Computed values

We ran RPBE//rev-vdW-DF2 on the reaction cyclo[C(C)CCHC(CC)CHCH]* → CCHC(CC)CHCHCC* on Ru(0001) precovered with 9.8 O per nm² (1.02 nm² cell) (remark: not checked against measurements; the layer rearranges into a higher form than its reference, and a lower one may exist; an adsorbed state may be short-lived) and found that its reaction energy (each species adsorbed separately) is 0.31 eV.
We ran r²SCAN+rVV10//rev-vdW-DF2 on Mo(CO)_ads → Mo_ads + CO_ads on molybdenum (321) (remark: this method puts whole depositions too far uphill) and found that its reaction energy (each species adsorbed separately) is 0.35 eV.